| Formula | Symmetry | System | Method | Remark | Result |
|---|---|---|---|---|---|
| substrate-free 1L 2H-WSe2 containing an intralayer Se interstitial | - | - | dielectric-dependent range-separated hybrid r²SCAN | the same atoms are lower as another defect; such values missed their lab check | (0/-) defect level above the top of the valence band 1.99 eV; (0/-) defect level below the bottom of the conduction band 0.59 eV; CTL (0/-1) w.r.t. vacuum -3.78 eV |
| zircon (ZrSiO4) | - | Zr monovacancy, charge -3, spin 1/2, about Cs symmetry, nucleus: O with 1 Si at 1.69 Å and 1 Zr at 2.37 Å, with the most spin | DFT-HSE06 | this charge is never the stable one; the state is in doubt | oxygen-17 hyperfine interaction tensor eigenvalue closest to zero 90.0 MHz; intermediate-magnitude principal value of the ¹⁷O hyperfine tensor 93.5 MHz; largest-magnitude principal value of the ¹⁷O hyperfine tensor -300 MHz; core spin-polarisation contribution to A_iso(¹⁷O) 110 MHz |
| SiC | P63mc, No. 186 | substitutional N on the Si site at the (4,1) stacking fault on the (0001) plane, 4H polytype, Zhdanov numbers counted towards the Si face, charge +1 | PBEsol on rescaled r²SCAN geometries (VASP) | not checked against measurements; uncertain by about 0.005 eV from the potential step across the fault | energy change on moving the guest from a bulk cubic site on its lower-energy side of the polar fault to the site nearest the fault plane (negative if bound) 0.126 eV; energy change on moving the guest from a bulk cubic site on its lower-energy side of the polar fault to the lowest-energy site near the fault (negative if bound) -0.020 eV |
| CoSi2 | Fm-3m, No. 225 | gold impurity atoms dissolved, rich limits set by the pure elements or spontaneous vacancies, ignoring other compounds | RPBE on r²SCAN geometries | the same calculation in r2SCAN missed its lab check; this route is in doubt | Co-rich equilibrium activation enthalpy of diffusion via V_Si, with its most stable site as the zero of energy 1.78 eV; equilibrium activation energy Q for diffusion via Si vacancies in the Si-rich limit, measured from its lowest-energy site 3.84 eV |
| fcc Ir | - | substitutional Rh | DFT-r2SCAN | the same calculation in PBEsol missed its lab check | diagonal component of the isotropic elastic dipole tensor, P11 = P22 = P33 (positive for lattice expansion) -1.2 eV |
| cyclo[CH2CH2CH2CH2CH2CH2CHCH] adsorbed on Si-terminated PtSi(011) (axes b < a < c) | - | - | detailed balance with unit sticking on rev-vdW-DF2 | this method missed its lab check on binding energies | log10 of the rate constant for desorption in s⁻¹ at 200 °C -0.7; log10 of the rate constant for desorption in s⁻¹ at 300 °C 2.6; log10 of the rate constant for desorption in s⁻¹ at 400 °C 4.9 |
| bare Ru(0001) | - | I atom (bonded to 3 Ru of the surface) of reacted HI (split into I (on Ru) and H (on Ru)), coverage 0.99 per nm² | RPBE ΔSCF on r²SCAN+rVV10 geometries | its lab check passed, but had no case like this; other products may be lower | I 3d5/2 core-level binding energy (CLBE, Fermi-level reference, aligned to one measured peak) 619.99 eV |
| cubic ZrH2 | - | r2SCAN structure | r²SCAN + Boltzmann transport with a constant mean free path | not checked against measurements; the lattice has imaginary phonons at 295 K in one or more functionals | orbital contribution to the transverse MR ratio (3-axis avg., B·λ = 100 T·nm) 0.53 %; orbital contribution to the transverse MR ratio (3-axis avg., B·λ = 1000 T·nm) 29 %; ordinary (orbital) longitudinal magnetoresistance averaged over three axes at a field–mean-free-path product of 100 T nm 0.36 %; ordinary (orbital) longitudinal magnetoresistance averaged over three axes at a field–mean-free-path product of 1000 T nm 13 % |